ClLuSe in F-43m by vdW-DF-C09 => bulk modulus K 73 GPa
KNaNb2O6 in Pm, -1.5% (001) biaxial strain by DD-PBE0 => calculated direct gap Eg,dir 4.758 eV